DFT results

Crystal; Case; Method; Remark; Result
P63mc InN(11-20) on Fd-3m ZnGa2O4(100); -; r2SCAN+rVV10; -; "shortest nearest-neighbour distance across the interface 1.90 angstrom; dipole potential step across the interface -1.54 eV"
Sb(0001) deposited on Zr(0001); -; r2SCAN+rVV10; -; "interfacial work of separation 1.74 J m⁻²; shortest nearest-neighbour distance across the interface 2.84 angstrom; Φ(film) − Φ(substrate) -0.23 eV"
Ta3B2(100) deposited on ZnTe(110); -; r2SCAN+rVV10; -; "shortest nearest-neighbour distance across the interface 2.08 angstrom; dipole potential step across the interface 0.17 eV"
Mo(110) deposited on ZrS3(001); -; r2SCAN+rVV10; this method failed a lab check: work of separation; interfacial work of separation 3.12 J m⁻²
Bi2O3(−101) covered by Cu(111); -; r2SCAN+rVV10; this method failed a lab check: a work of adhesion's change between two substrates; "interfacial work of separation 0.76 J m⁻²; adhesion energy Wad (capped at twice the metal's surface energy) 0.76 J m⁻²; contact angle (CA) 126 degrees"
Pm-3m PrCd(100) on I41/a SrMoO4(001); -; r2SCAN+rVV10; -; "shortest nearest-neighbour distance across the interface 2.35 angstrom; dipole potential step across the interface -0.49 eV"
BiClTe on WSeTe; -; r2SCAN+rVV10 with HSE06 band edges; this method failed a lab check: barrier for holes; VBO (bottom layer relative to the top layer) 1.259 eV
Sb substituting for Ge or Si at the SiO2/Si0.75Ge0.25(001) interface; 1.66×10¹⁴ per cm²; DFT-r2SCAN; "energies inside the oxide are probably several eV too high; an idealized interface; this method failed its lab check"; "E(Si site, bulk SiO2) − E(main interface site) 5.24 eV; E(O site, bulk SiO2) − E(main interface site) 0.71 eV"
HfO2(010) (Pbca) deposited on GaP(110); -; r2SCAN+rVV10; -; "interfacial work of separation 1.51 J m⁻²; shortest nearest-neighbour distance across the interface 1.93 angstrom; dipole potential step across the interface -0.52 eV"
Be(0001) on Si3N4(10−10) (β-silicon nitride structure); -; r2SCAN+rVV10; -; interfacial separation 2.03 angstrom
TiCu in contact with Ga2AsSb(110); -; DFT-r2SCAN; -; interface energy E_int 0.20 J m⁻²
AlSb/Al0.5Ga0.5Sb on Al0.5Ga0.5Sb(001); -; HSE06 with spin–orbit coupling; -; "CBO (second layer relative to the first layer) -0.085 eV; VBO (first layer relative to the second layer) -0.226 eV; theoretical energy gap of the first layer 1.500 eV; theoretical energy gap of the second layer 1.190 eV"
La2GeI2(0001) deposited on Sr2ZnN2(001); -; r2SCAN+rVV10; -; "interfacial work of separation 0.51 J m⁻²; shortest nearest-neighbour distance across the interface 3.47 angstrom; dipole potential step across the interface 2.70 eV"
Ba in contact with InGaAs2(110); -; r2SCAN with HSE06 band edges; "this method failed a lab check: a barrier's change between two contacts on one III–V crystal; this method failed a lab check: a barrier's change between two nitrides or other such compounds on Si or Ge"; "barrier height ΦBn -0.26 eV; barrier height ΦBp 0.78 eV"
P4/mmm CoPt(001) on Fm-3m Pt(100); -; r2SCAN+rVV10; -; "interfacial work of separation 5.81 J m⁻²; shortest nearest-neighbour distance across the interface 2.61 angstrom; Φ(film) − Φ(substrate) -1.46 eV"
N in place of Si at the interface of CoSi2(001) on Si(001), sevenfold; 1.69×10¹⁴ per cm²; DFT-HSE06; "another sort of site lies lower; the contact is strongly strained; a lone dopant may differ; an idealized interface; the same calculation in r2SCAN failed its lab check"; E(solute at interface) − E(solute in bulk CoSi2) -2.93 eV
two-layer MnSb2Te4 slab; -; r2SCAN+rVV10; -; "out-of-plane interlayer stiffness 31.2 GPa/nm; in-plane interlayer spring constant per unit area (k∥) 15.1 GPa/nm; interlayer gap between outermost atomic planes 3.081 angstrom"
P63/mmc AuSn(10-10) on Pmc21 InGaN2(010) [wurtzite (10-10)]; -; r2SCAN+rVV10 with HSE06 band edges; this method failed a lab check: a barrier's change between two metals on one substrate; "barrier height ΦBn 0.07 eV; barrier height ΦBp 1.52 eV"
Pm-3m YMg(110) on Pmc21 AlGaN2(100) [wurtzite (11-20)]; -; r2SCAN+rVV10 with HSE06 band edges; this method failed a lab check: a barrier's change between two metals on one substrate; "barrier height ΦBn 1.88 eV; barrier height ΦBp 2.50 eV"
NiP3 on GaN(0001); -; r2SCAN with HSE06 band edges; this method failed its lab check; "barrier height ΦBn 0.34 eV; barrier height ΦBp 2.81 eV"
GaAs/In0.4375Ga0.5625As0.0625P0.9375 interface, coherently strained to (001)-oriented GaAs; -; HSE06 with spin–orbit coupling; -; "CBO (second layer relative to the first layer) 0.162 eV; VBO (first layer relative to the second layer) 0.416 eV; theoretical energy gap of the first layer 1.304 eV; theoretical energy gap of the second layer 1.881 eV"
Cu as an interstitial at the interface of Ge on Si(110); 1.59×10¹⁴ per cm²; DFT-r2SCAN; another sort of site lies lower; "ΔE (interstitial in Si bulk minus main interface site) -0.03 eV; E(interstitial at interface) − E(main interface site) 0.00 eV; E(Ge site, 2nd atomic layer of Ge) − E(main interface site) -0.26 eV; ΔE (interstitial in Ge bulk minus main interface site) 0.45 eV; energy difference ΔE for Ge-site substitution in bulk-like Ge, measured from the main interface site -0.38 eV"
a-ZrO2–crystalline Ir3Ag interface, with 7 interfacial O atoms per nm²; -; DFT-r2SCAN; a learned potential made the glass; "separated-electrode WF 6.077 eV; unrelaxed work of adhesion 1.957 J m⁻²"
R-3m LiPb(01-12) on P21/c As2Se3(010); -; r2SCAN+rVV10; -; "shortest nearest-neighbour distance across the interface 2.53 angstrom; dipole potential step across the interface -0.69 eV"
ZrRu(110) deposited on Na2PtO2(001); -; r2SCAN+rVV10; this method failed a lab check: work of separation; interfacial work of separation 2.07 J m⁻²
ZrN(100)/ZnSe(110); -; r2SCAN+rVV10 with HSE06 band edges; this method failed a lab check: a barrier's change between two metals on one substrate; "barrier height ΦBn 0.55 eV; barrier height ΦBp 1.79 eV"
MgB2(0001) deposited on ZnGeN2(100); -; r2SCAN+rVV10; -; "shortest nearest-neighbour distance across the interface 1.59 angstrom; dipole potential step across the interface 1.65 eV"
Ga_Si substitutional impurity at the TiSi(001)∥Si(111) interface; 1.95×10¹⁴ per cm²; DFT-r2SCAN; "an idealized interface; this method failed its lab check"; ΔφBn, doped minus clean interface 0.37 eV
PtSTe on Mo0.75W0.25S2; -; r2SCAN+rVV10; -; "interlayer binding energy 16.23 meV/Å²; interlayer spacing 3.643 angstrom; interlayer dipole step -0.128 eV"
Zn in place of Ga at the interface of Pt(001) on GaN(0001); 0.71×10¹⁴ per cm²; DFT-r2SCAN; "an idealized interface; this method failed its lab check on Si and Ge"; ΔφBn, doped minus clean interface 0.08 eV
amorphous SnO2 on monolayer MoS2; -; r2SCAN with hybrid band edges; "a learned potential made the glass; this method failed its lab check"; "electron tunneling barrier -1.781 eV; hole tunneling barrier 2.582 eV"
In0.3125Al0.6875P/In0.3125Al0.6875P0.875Sb0.125 interface, coherently strained to (001)-oriented In0.3125Al0.6875P; -; HSE06 with spin–orbit coupling; -; "CBO (second layer relative to the first layer) -0.002 eV; VBO (first layer relative to the second layer) -0.504 eV; theoretical energy gap of the first layer 2.186 eV; theoretical energy gap of the second layer 1.680 eV"